Relaxed structures from a DFT study of interstitial H near the interface of Al2O3 on In0.5Ga0.5As(110)

They can include metastable forms and reference structures, such as a clean host or a free molecule. Learned potentials proposed many of the starting structures, and made any amorphous part.

A periodic cell (Al60As54Ga30H5In24O90, charge +1), relaxed in HSE06:
263
Lattice="11.849 0 0 0 12.4576 0 0.4713 -0.3127 30.4117" pbc="T T T"
As 1.645 4.074 0.165
As 7.371 8.249 0.168
As 1.625 12.447 0.319
As 7.828 4.121 0.425
Ga 3.24 5.941 0.508
Ga 9.099 1.89 0.631
Ga 8.905 6.438 0.647
As 1.917 8.193 0.608
Ga 8.95 10.02 0.705
As 7.766 12.27 0.831
Ga 2.803 2.073 0.892
Ga 2.85 10.456 0.902
H 8.596 12.283 2.102
In 0.254 4.106 2.402
In 6.176 4.132 2.523
In 6.111 8.191 2.469
In 0.198 12.353 2.538
As 10.511 2.017 2.624
As 4.493 2.104 2.644
As 4.494 6.136 2.615
As 10.433 6.151 2.559
In 0.192 8.199 2.633
As 10.449 10.256 2.633
As 4.477 10.255 2.674
In 5.901 12.404 2.733
As 1.711 4.099 4.605
As 7.688 4.082 4.646
As 7.651 8.225 4.598
Ga 3.092 2.04 4.72
Ga 9.043 2.005 4.667
Ga 3.146 6.125 4.691
Ga 9.048 6.165 4.657
As 1.775 8.204 4.691
Ga 3.09 10.306 4.743
Ga 9.011 10.302 4.675
As 1.748 12.388 4.653
As 7.638 12.395 4.697
In 0.14 -0.064 6.728
As 10.395 2.004 6.733
In 0.131 4.086 6.705
In 6.083 4.078 6.739
As 4.487 6.146 6.745
As 10.39 6.159 6.73
In 0.127 8.234 6.735
In 6.077 8.222 6.711
As 10.392 10.318 6.717
In 6.067 -0.054 6.801
As 4.467 2.017 6.772
As 4.496 10.309 6.751
As 1.725 -0.065 8.802
Ga 3.077 2.023 8.843
Ga 9.031 2.014 8.822
As 1.707 4.091 8.795
As 7.663 4.082 8.818
Ga 3.08 6.163 8.791
Ga 9.027 6.161 8.82
As 1.72 8.243 8.796
As 7.668 8.237 8.786
Ga 3.091 10.315 8.793
Ga 9.023 10.323 8.791
As 7.662 -0.056 8.856
As 4.471 6.159 10.821
As 4.492 10.316 10.81
As 10.371 10.325 10.849
In 11.979 -0.058 10.887
In 6.041 -0.039 10.927
As 4.443 2.02 10.912
As 10.381 2.018 10.896
In 6.053 4.082 10.896
In 11.984 4.082 10.904
As 10.391 6.161 10.893
In 6.06 8.228 10.861
In 11.975 8.252 10.884
As 1.754 -0.09 12.942
Ga 3.111 6.173 12.875
As 1.759 8.256 12.918
Ga 3.16 10.322 12.877
Ga 8.912 10.352 12.855
As 7.586 -0.015 13.023
Ga 3.11 1.999 13.024
Ga 8.979 2.028 12.961
As 1.766 4.09 12.957
As 7.604 4.106 13.002
Ga 8.995 6.167 12.958
As 7.614 8.226 12.958
In 11.846 -0.111 14.881
As 10.459 2.055 14.95
In 11.94 8.326 14.942
As 10.269 10.293 14.86
As 4.582 10.391 14.885
In 12.038 4.108 15.037
As 4.376 6.166 14.984
As 10.431 6.175 14.99
In 5.999 8.215 15.044
In 5.987 4.087 15.099
As 4.451 1.997 15.155
In 6.229 -0.004 15.318
Ga 2.602 6.461 16.693
Ga 3.016 10.306 16.74
As 1.616 -0.089 16.916
Ga 8.925 10.281 16.928
Ga 2.794 2.036 17.019
As 7.889 3.87 16.952
Ga 9.005 6.051 16.997
As 1.366 8.489 17.147
Ga 9.528 1.829 17.237
As 7.568 8.09 17.166
As 1.48 4.258 17.324
As 7.813 0.001 17.44
H 3.964 10.417 18.011
H 7.122 3.985 18.252
O 3.577 6.64 18.328
O 10.323 9.977 18.294
O 10.755 2.791 18.427
O 9.949 5.535 18.835
O 3.387 1.453 18.893
Al 11.292 4.4 19.042
O 10.451 0.456 19.059
O 4.969 4.063 19.133
Al 10.976 11.329 19.21
Al 2.089 0.138 19.28
Al 3.781 5.284 19.399
Al 3.852 7.849 19.573
Al 7.028 8.442 19.61
O 5.155 9.025 19.58
Al 9.725 9.099 19.728
O 8.036 9.869 19.691
O 0.786 11.172 19.727
Al 11.144 1.803 19.939
O 8.749 7.656 19.864
Al 4.011 2.682 19.984
O 6.256 11.566 20.065
O 2.77 4.082 20.23
Al 8.987 6.023 20.237
O 1.089 1.359 20.258
O 2.291 8.372 20.348
Al 4.845 10.614 20.322
O 3.19 11.283 20.252
O 5.923 2.299 20.41
Al 6.226 4.015 20.388
O 0.721 5.72 20.424
O 7.334 5.381 20.529
O 4.511 6.499 20.518
Al 1.881 10.11 20.533
O 10.93 3.601 20.704
O 11.264 8.528 20.683
Al 6.306 0.675 20.751
O 10.058 10.728 20.769
Al 8.088 11.199 20.761
Al 0.785 7.402 20.898
O 8.033 0.522 21.11
O 6.686 7.944 21.385
Al 1.652 4.622 21.483
Al 5.927 6.319 21.595
O 10.657 1.205 21.689
O 3.535 2.139 21.667
Al 1.841 1.791 21.777
O 5.434 4.498 21.912
O 9.82 5.928 21.853
Al 11.166 9.944 21.975
O 5.241 0.418 22.079
O 1.173 9.962 22.148
O 4.968 10.191 22.101
Al 9.001 1.41 22.225
Al 10.209 4.195 22.214
O 7.742 10.487 22.395
O 1.13 3.204 22.511
Al 6.443 9.256 22.533
O 8.737 3.144 22.6
O 2.61 5.437 22.719
O 0.562 7.091 22.714
Al 11.457 0.424 23.048
O 1.402 0.512 22.952
Al 4.81 1.976 22.98
Al 10.62 7.156 22.977
O 5.184 6.586 23.165
O 10.414 8.882 23.193
Al 4.753 11.61 23.231
Al 4.307 5.026 23.321
O 11.031 11.244 23.297
O 8.925 0.442 23.709
O 11.123 4.382 23.699
Al 1.947 9.667 23.706
O 2.878 8.188 23.823
O 6.439 1.978 23.884
Al 1.952 6.625 23.901
Al 7.941 11.391 23.942
O 4.263 3.418 24.036
Al 7.592 3.307 24.1
O 3.187 10.904 24.118
O 4.081 0.742 24.153
O 6.125 8.731 24.165
O 6.243 11.694 24.199
Al 0.456 2.995 24.275
O 11.173 1.559 24.361
Al 4.515 7.649 24.381
Al 2.338 0.572 24.467
O 10.107 6.699 24.595
Al 10.709 10.046 24.597
O 6.915 4.746 24.664
O 3.58 6.037 24.907
O 0.687 9.69 24.914
O 2.049 2.24 24.962
O 8.86 10.293 24.955
Al 6.006 0.698 25.247
Al 9.502 1.288 25.212
Al 11.218 5.336 25.232
O 8.813 2.922 25.343
O 0.89 6.402 25.377
Al 3.685 2.789 25.564
O 12.076 3.847 25.833
Al 6.545 8.502 25.877
Al 3.303 11.025 25.949
O 2.041 -0.196 26.02
O 7.703 0.482 25.954
O 7.509 7.004 26.059
Al 9.256 7.02 26.12
O 4.814 8.166 26.101
O 5 1.798 26.333
Al 6.831 5.305 26.29
O 4.9 11.439 26.314
O 10.765 10.307 26.383
Al 3.771 5.622 26.632
O 2.987 3.994 26.725
O 10.194 5.654 26.74
O 2.51 9.709 26.814
Al 0.649 9.947 26.762
Al 8.964 10.098 26.769
O 10.076 1.411 26.865
O 7.122 9.806 26.912
Al 8.964 3.038 27.144
O 5.357 5.452 27.085
Al 1.169 6.81 27.109
Al 1.313 3.668 27.21
O 9.434 8.361 27.247
O 2.882 6.974 27.448
O 7.709 4.292 27.483
Al 3.743 8.568 27.469
O 12.161 8.27 27.611
Al 7.898 0.332 27.712
Al 5.737 10.716 27.681
Al 1.749 0.335 27.771
O 0.933 1.986 27.803
O 0.742 5.264 27.935
O 0.503 11.465 27.95
O 9.058 11.462 27.966
Al 4.943 1.196 28.072
Al 11.074 1.857 28.22
O 6.265 -0.139 28.29
O 3.366 0.561 28.253
O 8.037 1.974 28.273
O 10.39 3.505 28.296
Al 10.851 5.205 28.319
O 4.724 9.556 28.478
Al 10.627 8.245 28.579
Al 10.714 11.476 28.747
Al 6.944 3.296 28.851
O 5.424 2.547 29.027
O 10.523 6.602 29.33
O 10.702 0.702 29.48
O 10.581 9.801 29.46
H 4.697 5.821 29.721
H 1.475 8.046 29.826

A periodic cell (Al60As54Ga30H5In24O90, charge -1), relaxed in HSE06:
263
Lattice="11.849 0 0 0 12.4576 0 0.4713 -0.3127 30.4117" pbc="T T T"
As 7.688 7.878 0.114
As 1.693 7.989 0.242
As 1.676 3.896 0.251
As 1.683 12.174 0.35
As 7.779 3.77 0.55
Ga 3.143 5.931 0.539
Ga 9.156 1.635 0.59
Ga 9.084 9.875 0.569
Ga 9.006 5.915 0.816
As 7.799 12.032 0.833
Ga 2.783 10.061 0.909
Ga 2.746 1.841 0.957
H 8.586 12.025 2.13
In 6.235 7.934 2.353
In 0.298 7.977 2.449
In 0.286 3.867 2.456
In 0.23 12.116 2.523
As 10.529 1.776 2.629
In 6.101 3.869 2.575
As 4.53 5.947 2.606
As 4.532 9.965 2.63
As 10.502 10.016 2.597
As 4.472 1.835 2.697
As 10.52 5.919 2.725
In 5.898 12.148 2.699
As 1.781 7.991 4.632
As 7.68 8.014 4.582
Ga 9.046 10.085 4.622
Ga 9.05 1.786 4.65
As 1.769 3.885 4.65
As 7.702 3.872 4.661
Ga 3.191 5.943 4.675
Ga 9.075 5.958 4.722
Ga 3.148 10.057 4.708
As 1.782 12.146 4.661
As 7.646 12.171 4.681
Ga 3.105 1.802 4.763
As 10.416 1.803 6.737
In 0.155 3.89 6.707
In 6.104 3.881 6.739
In 0.153 8.044 6.676
In 6.102 8.033 6.684
As 10.402 10.121 6.704
In 0.164 12.184 6.713
As 4.494 1.813 6.812
As 4.51 5.956 6.759
As 10.416 5.966 6.792
As 4.509 10.111 6.772
In 6.093 12.198 6.786
Ga 9.055 1.836 8.826
As 1.714 3.917 8.82
As 7.681 3.905 8.836
Ga 3.097 5.989 8.788
Ga 9.042 5.991 8.847
As 1.729 8.069 8.771
As 7.676 8.066 8.791
Ga 3.104 10.141 8.813
Ga 9.041 10.146 8.777
As 1.729 12.217 8.818
Ga 3.084 1.846 8.851
As 7.677 12.224 8.861
As 4.485 6.007 10.83
In 11.983 8.101 10.845
As 4.439 1.866 10.929
As 10.381 1.857 10.937
In 6.056 3.917 10.891
In 11.985 3.928 10.918
As 10.393 6.012 10.926
In 6.068 8.086 10.862
As 4.487 10.166 10.868
As 10.373 10.174 10.857
In 11.991 12.242 10.901
In 6.043 12.268 10.915
Ga 3.128 6.043 12.877
As 1.759 8.121 12.892
Ga 8.907 10.239 12.86
Ga 3.113 1.886 13.034
Ga 8.98 1.881 13.011
As 1.761 3.974 12.982
As 7.587 3.954 13.014
Ga 8.956 6.017 12.953
As 7.61 8.106 12.975
Ga 3.163 10.188 12.953
As 1.768 12.243 12.97
As 7.551 12.305 13.042
In 11.824 8.149 14.799
As 10.275 10.213 14.856
In 11.894 12.243 14.931
As 10.481 1.937 15.011
As 10.339 6.023 14.991
As 4.384 6.08 14.994
As 4.525 10.241 15.045
In 6.015 4.011 15.139
In 12.026 4.019 15.061
In 6.032 8.116 15.087
As 4.467 1.928 15.157
In 6.192 -0.106 15.343
Ga 2.573 6.376 16.667
Ga 2.772 9.976 16.754
Ga 8.947 10.268 16.933
Ga 2.841 2.017 17.024
As 7.909 3.823 17.002
As 1.724 12.27 16.951
Ga 8.973 6.039 17.061
As 1.085 8.238 17.066
As 7.578 8.096 17.229
Ga 9.586 1.754 17.322
As 1.478 4.207 17.335
As 7.804 -0.042 17.424
H 3.458 9.566 18.236
H 7.118 3.886 18.291
O 3.555 6.757 18.263
O 10.34 10.068 18.325
O 10.742 2.914 18.455
O 3.416 1.566 18.916
O 9.923 5.636 18.87
O 10.501 0.575 18.962
O 4.975 4.236 19.124
Al 11.277 4.519 19.091
Al 10.99 11.434 19.224
Al 2.116 0.229 19.295
Al 3.82 5.492 19.424
Al 3.829 8.111 19.382
O 5.257 9.188 19.568
Al 7.046 8.577 19.687
Al 9.733 9.229 19.78
O 8.058 10.003 19.769
O 0.799 11.301 19.759
Al 11.155 1.923 19.931
O 8.759 7.788 19.899
Al 4.019 2.86 19.966
O 6.29 11.721 20.081
O 1.106 1.484 20.222
O 2.779 4.278 20.208
O 3.232 11.361 20.2
Al 8.98 6.159 20.284
O 2.25 8.478 20.321
O 5.948 2.47 20.422
Al 6.22 4.194 20.396
O 0.662 5.852 20.423
O 4.521 6.773 20.447
Al 4.907 10.734 20.35
O 7.328 5.54 20.546
Al 1.894 10.211 20.537
O 10.904 3.722 20.731
O 11.249 8.664 20.73
Al 6.324 0.836 20.753
O 10.087 10.881 20.79
Al 0.763 7.529 20.946
Al 8.103 11.332 20.855
O 8.047 0.677 21.132
Al 1.638 4.78 21.46
O 6.711 8.108 21.47
O 10.663 1.29 21.626
Al 5.861 6.525 21.604
Al 1.878 1.94 21.726
O 3.556 2.334 21.651
O 5.348 4.713 21.854
O 9.802 6.07 21.899
O 5.186 0.564 22.015
Al 11.16 10.061 22.027
O 1.176 10.089 22.15
O 4.984 10.303 22.091
Al 9.032 1.544 22.248
Al 10.208 4.344 22.241
O 1.135 3.338 22.435
O 7.773 10.685 22.496
Al 6.486 9.441 22.626
O 8.777 3.266 22.653
O 2.533 5.594 22.732
O 0.52 7.217 22.761
O 1.464 0.628 22.869
Al 11.52 0.536 22.962
Al 4.845 2.126 22.968
Al 10.595 7.273 23.083
Al 4.718 11.744 23.148
O 5.125 6.719 23.194
Al 4.221 5.181 23.299
O 10.423 9.013 23.276
O 11.021 11.397 23.292
O 11.173 4.541 23.681
Al 1.934 9.825 23.719
O 9 0.638 23.758
O 6.455 2.07 23.853
O 2.799 8.321 23.875
O 4.314 3.578 24.01
Al 1.858 6.745 24.019
O 4.101 0.886 24.132
O 3.203 11.056 24.054
Al 7.9 11.682 24.141
O 6.158 11.779 24.117
O 11.302 1.718 24.242
Al 0.525 3.175 24.198
Al 7.645 3.333 24.181
O 6.081 8.839 24.21
Al 2.352 0.751 24.412
Al 4.437 7.774 24.411
O 10.065 6.756 24.676
Al 10.682 10.249 24.657
O 7.023 4.775 24.794
O 2.099 2.423 24.857
O 3.468 6.159 24.906
O 0.662 10.001 24.892
O 8.876 10.478 24.977
Al 9.783 1.443 25.189
Al 5.842 0.696 25.273
Al 11.187 5.39 25.3
O 8.934 2.975 25.406
Al 3.723 2.961 25.541
O 0.785 6.497 25.512
O 7.559 0.388 25.836
O 12.055 3.881 25.794
Al 6.469 8.564 25.921
Al 3.373 11.227 25.87
O 2.107 0 25.968
O 7.437 7.085 26.125
O 4.741 8.248 26.122
Al 9.187 6.999 26.195
O 4.969 1.932 26.327
O 4.95 11.675 26.281
Al 6.718 5.426 26.356
O 10.754 10.536 26.505
O 2.964 4.078 26.695
O 9.949 5.431 26.736
Al 3.598 5.77 26.651
O 2.604 9.935 26.697
Al 0.767 10.244 26.697
O 10.295 1.012 26.762
Al 8.868 10.206 26.753
O 7.054 9.894 26.893
O 5.203 5.578 27.019
Al 8.955 3.546 27.104
O 9.436 8.488 27.089
Al 1.305 3.69 27.155
Al 0.959 6.94 27.444
O 0.522 8.684 27.439
O 2.759 7.116 27.478
Al 3.647 8.703 27.474
Al 7.885 0.468 27.571
O 7.584 4.529 27.638
Al 1.798 0.48 27.739
Al 5.728 10.87 27.68
O 0.926 2.05 27.765
O 0.592 11.646 27.899
O 8.096 2.151 27.987
O 0.81 5.154 27.968
O 8.897 11.53 27.957
Al 4.943 1.323 28.074
Al 11.034 1.848 28.101
O 10.404 3.478 28.171
Al 10.807 8.6 28.243
O 6.272 0.018 28.27
O 3.387 0.659 28.293
Al 10.928 5.204 28.434
O 4.693 9.704 28.425
Al 10.672 11.587 28.411
O 11.163 6.938 28.485
Al 6.997 3.309 28.877
O 5.458 2.636 29.031
O 10.572 9.973 29.308
O 10.649 0.722 29.39
H 4.675 5.635 29.791
H 10.646 5.129 30.081

A periodic cell (Al60As54Ga30H5In24O90, charge -1), relaxed in HSE06:
263
Lattice="11.849 0 0 0 12.4576 0 0.4713 -0.3127 30.4117" pbc="T T T"
As 1.642 3.988 0.235
As 7.6 7.912 0.191
As 1.667 8.083 0.232
As 1.647 12.256 0.361
Ga 3.113 6.027 0.55
As 7.695 3.897 0.573
Ga 9.054 1.773 0.66
Ga 9.018 9.861 0.667
Ga 9.068 5.991 0.764
As 7.778 12.095 0.844
Ga 2.754 10.138 0.938
Ga 2.712 1.932 0.953
H 8.595 12.095 2.121
In 6.175 7.998 2.401
In 0.245 3.955 2.454
In 0.28 8.04 2.453
In 0.179 12.197 2.534
In 6.045 3.951 2.602
As 4.466 6.018 2.637
As 10.476 10.075 2.645
As 4.429 1.903 2.702
As 10.487 1.864 2.656
As 10.491 6.002 2.746
As 4.492 10.047 2.663
In 5.875 12.222 2.705
As 1.749 8.055 4.647
As 7.64 8.071 4.614
Ga 9.016 1.853 4.678
As 1.73 3.936 4.651
As 7.666 3.936 4.675
Ga 3.141 5.998 4.699
Ga 9.043 6.023 4.737
Ga 3.109 10.123 4.73
Ga 9.01 10.139 4.655
As 1.738 12.207 4.671
As 7.619 12.233 4.692
Ga 3.068 1.856 4.77
In 0.123 3.934 6.712
In 0.121 8.089 6.688
In 6.068 8.078 6.71
As 10.373 10.166 6.726
In 0.13 12.232 6.728
As 10.384 1.85 6.758
As 4.465 1.858 6.815
In 6.075 3.928 6.755
As 4.479 5.999 6.771
As 10.387 6.01 6.804
As 4.48 10.16 6.787
In 6.065 12.244 6.796
Ga 9.028 1.867 8.844
As 1.69 3.947 8.822
As 7.657 3.937 8.848
Ga 3.07 6.019 8.796
As 1.705 8.101 8.778
As 7.653 8.096 8.806
Ga 3.078 10.173 8.825
Ga 9.014 10.177 8.791
As 1.706 12.25 8.825
Ga 3.061 1.878 8.856
Ga 9.019 6.022 8.858
As 7.652 12.256 8.87
As 4.467 6.024 10.831
As 4.423 1.883 10.931
As 10.362 1.875 10.948
In 6.038 3.935 10.903
In 11.966 3.944 10.922
As 10.376 6.028 10.932
In 6.048 8.102 10.871
In 11.965 8.119 10.854
As 4.47 10.183 10.875
As 10.357 10.193 10.86
In 6.024 12.285 10.925
In 11.972 12.262 10.909
Ga 3.115 6.045 12.874
As 1.75 8.125 12.896
Ga 8.892 10.244 12.855
Ga 3.104 1.89 13.035
Ga 8.966 1.885 13.022
As 1.752 3.975 12.979
As 7.572 3.957 13.025
Ga 8.943 6.019 12.957
As 7.599 8.11 12.975
Ga 3.152 10.193 12.958
As 1.76 12.248 12.971
As 7.537 12.309 13.051
In 11.818 8.141 14.802
As 10.273 10.206 14.838
In 11.888 12.237 14.928
As 10.476 1.931 15.016
As 10.342 6.01 14.982
As 4.377 6.067 14.986
As 4.515 10.234 15.049
In 12.027 4.006 15.06
In 6.017 8.105 15.078
As 4.457 1.914 15.161
In 6.006 3.999 15.153
In 6.185 -0.115 15.354
Ga 2.568 6.351 16.653
Ga 2.766 9.955 16.757
Ga 8.95 10.251 16.908
Ga 2.831 1.988 17.024
As 7.913 3.795 17.008
As 1.702 12.245 16.962
Ga 8.991 6.003 17.052
As 1.082 8.211 17.069
As 7.592 8.061 17.195
Ga 9.606 1.74 17.335
As 1.486 4.18 17.33
As 7.821 -0.057 17.422
O 3.559 6.714 18.243
H 3.478 9.536 18.217
H 7.138 3.871 18.308
O 10.367 10.049 18.273
O 10.763 2.893 18.468
O 3.41 1.528 18.912
O 9.949 5.605 18.856
O 10.51 0.556 18.968
O 4.972 4.182 19.111
Al 11.313 4.5 19.106
Al 11.014 11.411 19.18
Al 2.12 0.206 19.308
Al 3.816 5.439 19.398
Al 3.858 8.061 19.361
Al 7.067 8.537 19.629
O 5.266 9.157 19.562
Al 9.761 9.198 19.724
O 8.074 9.967 19.672
O 0.808 11.265 19.759
Al 11.165 1.9 19.947
O 8.792 7.758 19.876
Al 4.014 2.812 19.974
O 6.289 11.684 20.061
O 1.109 1.452 20.248
O 2.788 4.227 20.214
O 3.244 11.328 20.189
Al 8.997 6.125 20.261
O 2.283 8.435 20.288
O 5.932 2.42 20.408
Al 6.232 4.139 20.367
O 0.685 5.792 20.392
O 4.547 6.712 20.41
Al 4.91 10.698 20.356
O 7.343 5.494 20.509
Al 1.918 10.166 20.507
O 10.925 3.694 20.742
O 11.303 8.645 20.651
O 10.092 10.842 20.732
Al 8.105 11.308 20.736
Al 6.318 0.794 20.751
Al 0.792 7.486 20.878
O 8.051 0.645 21.086
O 6.736 8.05 21.4
Al 1.655 4.734 21.474
O 10.658 1.281 21.645
Al 5.894 6.466 21.554
O 3.542 2.266 21.654
Al 1.854 1.906 21.769
O 5.394 4.654 21.852
O 9.825 6.034 21.872
Al 11.21 10.044 21.947
O 5.217 0.515 22.04
O 1.224 10.048 22.126
O 5.003 10.274 22.105
Al 9.012 1.528 22.215
Al 10.211 4.308 22.248
O 7.77 10.607 22.371
O 1.13 3.316 22.486
O 8.744 3.251 22.613
Al 6.492 9.357 22.553
O 2.606 5.552 22.705
O 0.569 7.171 22.694
O 1.417 0.613 22.921
Al 11.468 0.531 23.021
Al 4.817 2.076 22.978
Al 10.638 7.245 23.022
O 5.167 6.709 23.132
O 10.45 8.981 23.166
O 11.05 11.351 23.239
Al 4.759 11.708 23.206
Al 4.302 5.145 23.308
O 8.953 0.559 23.689
O 11.136 4.501 23.717
Al 1.987 9.771 23.692
O 2.884 8.28 23.824
O 6.442 2.064 23.862
Al 1.947 6.721 23.926
Al 7.955 11.525 23.926
O 4.281 3.53 24.013
O 4.086 0.834 24.125
Al 7.588 3.39 24.127
O 3.235 10.996 24.095
O 6.251 11.791 24.143
O 6.167 8.81 24.169
O 11.188 1.676 24.321
Al 0.467 3.118 24.271
Al 2.344 0.702 24.44
Al 4.523 7.75 24.381
O 10.117 6.799 24.63
Al 10.728 10.171 24.56
O 6.918 4.833 24.69
O 2.071 2.367 24.906
O 3.586 6.127 24.887
O 0.709 9.848 24.858
O 8.884 10.415 24.896
Al 9.528 1.385 25.211
Al 5.966 0.738 25.267
Al 11.221 5.428 25.299
O 8.825 3.011 25.354
O 0.892 6.5 25.404
Al 3.689 2.927 25.556
O 12.098 3.933 25.83
O 7.695 0.546 25.911
Al 6.565 8.582 25.892
Al 3.36 11.183 25.922
O 2.061 -0.071 25.983
O 7.527 7.092 26.104
O 4.823 8.276 26.086
Al 9.283 7.1 26.183
O 4.979 1.906 26.309
Al 6.829 5.406 26.32
O 10.796 10.528 26.319
O 4.962 11.636 26.264
Al 3.742 5.734 26.629
O 2.972 4.099 26.719
Al 0.698 10.146 26.688
Al 8.985 10.251 26.703
O 10.098 1.42 26.848
O 10.183 5.703 26.782
O 2.565 9.88 26.759
O 7.138 9.936 26.859
Al 8.978 3.201 27.147
O 5.333 5.566 27.058
O 9.481 8.555 27.136
Al 1.292 3.787 27.242
Al 1.136 6.938 27.181
O 2.876 7.101 27.406
O 7.69 4.406 27.53
O 12.245 8.517 27.458
Al 3.73 8.693 27.452
Al 5.774 10.847 27.642
Al 7.925 0.445 27.67
Al 1.758 0.456 27.747
O 0.935 2.082 27.791
O 0.514 11.617 27.922
O 9.053 11.564 27.947
O 0.757 5.353 27.957
Al 4.938 1.295 28.055
O 3.374 0.622 28.243
Al 11.064 1.95 28.203
O 8.053 2.082 28.219
O 10.409 3.585 28.201
O 6.287 -0.017 28.264
Al 10.742 8.506 28.429
O 4.757 9.686 28.408
Al 10.86 5.341 28.509
Al 10.717 11.604 28.724
Al 6.951 3.356 28.876
O 5.415 2.646 28.986
O 10.7 6.961 29.078
O 10.6 9.959 29.43
O 10.678 0.803 29.48
H 4.657 5.706 29.809
H 10.695 4.913 30.203
